DFT results

Hf2Cu3Ga (Fmmm) | N12 | near-Fermi-level density of states (DOS, window half-width ≈ 0.4 eV): 0.709 states/eV per atom
Ba2Pd3AgIn4 (C222) | GGA-PBEsol | near-Fermi-level density of states (DOS, window half-width ≈ 0.4 eV): 0.581 states/eV per atom
Y3Ni7Ge4 (C2/m), neutral Y vacancy (site 2 of 2), 28-atom cell | HSE | near-Fermi-level density of states (DOS, window half-width ≈ 0.4 eV): 0.460 states/eV per atom
Nb2AlSb3 (P-4m2), Bi at the Sb position (8-fold site), substituted fraction x = 1/24 | HSE | near-Fermi-level density of states (DOS, window half-width ≈ 0.4 eV): 0.183 states/eV per atom
Al4Zr2C5 (R-3m) | GGA-PBEsol | near-Fermi-level density of states (DOS, window half-width ≈ 0.4 eV): 0.175 states/eV per atom
La2Ni3PtSi3Ge (P-4m2) | HSE | near-Fermi-level density of states (DOS, window half-width ≈ 0.4 eV): 0.423 states/eV per atom | mixing energy relative to La2Ni3PtGe4 and La2Ni3PtSi4 in the P-4m2 structure: 3.533 meV/atom
Cu3SbSe4 (I-42m), Na substituting for Sb, 1 in 4 | GGA-PBEsol | near-Fermi-level density of states (DOS, window half-width ≈ 0.4 eV): 0.528 states/eV per atom
Cr2AgSe4 (I4_1/amd), Cd at the Ag position, substituted fraction x = 1/4 | OFR2 | near-Fermi-level density of states (DOS, window half-width ≈ 0.4 eV): 0.354 states/eV per atom | spin polarization ratio near the Fermi energy: 56.38 % | total magnetic moment per cell: 21.72 μ_B | maximum local spin moment: 2.950 μ_B
Ca2Au3Zn4Al (C222) | r²SCAN | near-Fermi-level density of states (DOS, window half-width ≈ 0.4 eV): 0.389 states/eV per atom
Y5ScSiSe3S2 (Cm) | LDA | near-Fermi-level density of states (DOS, window half-width ≈ 0.4 eV): 0.401 states/eV per atom
Sc3HfAl8 (Cm), neutral antisite Hf on the Al sublattice (site 2 of 4), supercell size: 36 atoms | r2SCAN+D3(BJ)+SOC | near-Fermi-level density of states (DOS, window half-width ≈ 0.4 eV): 0.531 states/eV per atom
CrRh3 (P-6m2) | r2SCAN-L | near-Fermi-level density of states (DOS, window half-width ≈ 0.4 eV): 1.135 states/eV per atom
Ti4InN (P2_1/m), Pb at the In position, substituted fraction x = 1/4 | BEEF-vdW | near-Fermi-level density of states (DOS, window half-width ≈ 0.4 eV): 0.923 states/eV per atom
Ag6SnBi (P4/mmm) | GGA-PBEsol | near-Fermi-level density of states (DOS, window half-width ≈ 0.4 eV): 0.276 states/eV per atom
MgZnVO4 (Imma) | GGA-PBEsol | near-Fermi-level density of states (DOS, window half-width ≈ 0.4 eV): 0.334 states/eV per atom | spin polarization ratio near the Fermi energy: 98.67 % | maximum local spin moment: 0.960 μ_B
Hf3Co2Zn3 (P31m), neutral vacant Zn site, supercell size: 24 atoms | GGA-PBEsol | near-Fermi-level density of states (DOS, window half-width ≈ 0.4 eV): 0.677 states/eV per atom
UIrSn (P-62m) | r2SCAN-L | near-Fermi-level density of states (DOS, window half-width ≈ 0.4 eV): 1.037 states/eV per atom | spin polarization ratio near the Fermi energy: 71.57 % | maximum local spin moment: 2.239 μ_B
CoAg2Cu2 (Fmmm) | PBEsol+SOC | near-Fermi-level density of states (DOS, window half-width ≈ 0.4 eV): 0.705 states/eV per atom | maximum local spin moment: 1.500 μ_B | maximum absolute local orbital moment: 0.109 μ_B
Co6HfZr2Si6 (I4/mmm), Bi at the Si position (site 1 of 3), 4.17% Bi doping | AM05 | near-Fermi-level density of states (DOS, window half-width ≈ 0.4 eV): 0.621 states/eV per atom
Sc6ZnCd4Si (Amm2) | GGA-PBEsol | near-Fermi-level density of states (DOS, window half-width ≈ 0.4 eV): 0.815 states/eV per atom | mixing energy relative to Sc6Zn5Si and Sc6Cd5Si in the Cmmm structure: 18.25 meV/atom
Zr5Pt (Cmmm) | MS-B86bl | near-Fermi-level density of states (DOS, window half-width ≈ 0.4 eV): 1.105 states/eV per atom
Ba2Pd4Sn3Bi (P-4m2), Cd at the Sn position (4-fold site), substituted fraction x = 1/9 | GGA-PBEsol | near-Fermi-level density of states (DOS, window half-width ≈ 0.4 eV): 0.530 states/eV per atom
CaVB4 (P6/mmm) | SOGGA | near-Fermi-level density of states (DOS, window half-width ≈ 0.4 eV): 0.332 states/eV per atom
quadruple perovskite CaCu3Mn4O12, Fe at the Mn position, 25% Fe doping | GGA-PBEsol (remark: doubtful: the moment doesn't fit the electron count, so bands are partly filled on this k-mesh) | near-Fermi-level density of states (DOS, window half-width ≈ 0.4 eV): 0.333 states/eV per atom | spin polarization ratio near the Fermi energy: -23.46 % | total magnetic moment per cell: 8.169 μ_B | maximum local spin moment: 2.199 μ_B
L12 PdCu3 (Pm-3m), Mo substituting for Pd, 25% Mo | LDA | near-Fermi-level density of states (DOS, window half-width ≈ 0.4 eV): 0.630 states/eV per atom
MgSc2In (Fm-3m), neutral Mg-on-Sc antisite, 32-atom cell | optB86b-vdW | near-Fermi-level density of states (DOS, window half-width ≈ 0.4 eV): 0.788 states/eV per atom
La3Pt2 (R-3), Sr substituting for La (10-fold site), 1 in 18 | r²SCAN | near-Fermi-level density of states (DOS, window half-width ≈ 0.4 eV): 0.885 states/eV per atom
Sr2Pd4Ge3Si (P-4m2) | GGA-PBEsol | near-Fermi-level density of states (DOS, window half-width ≈ 0.4 eV): 0.510 states/eV per atom
MoCo2Cu (I4/mmm) | GGA-PBEsol (remark: doubtful: it relaxed to a cell whose proportions differ from the given one's by over 8%) | near-Fermi-level density of states (DOS, window half-width ≈ 0.4 eV): 0.790 states/eV per atom | G_VRH: 110.7 GPa | Hill-averaged Young's modulus: 291.1 GPa | VRH Poisson's ratio: 0.316 | polycrystalline longitudinal elastic wave velocity vl: 6.404 km/s | shear sound speed (polycrystalline): 3.324 km/s
W2TiMoTe8 (P3m1), Nb at the W position (site 1 of 2), substituted fraction x = 1/6 | r²SCAN | near-Fermi-level density of states (DOS, window half-width ≈ 0.4 eV): 0.323 states/eV per atom
Zr2Ta3Si4 (P2_1/c), neutral vacant Ta site (14-fold site), supercell size: 36 atoms | HSEsol | near-Fermi-level density of states (DOS, window half-width ≈ 0.4 eV): 0.282 states/eV per atom
Cs2WClBr5 (I4mm), neutral antisite W on the Br sublattice (site 1 of 2), supercell size: 36 atoms | optPBE-vdW | near-Fermi-level density of states (DOS, window half-width ≈ 0.4 eV): 0.725 states/eV per atom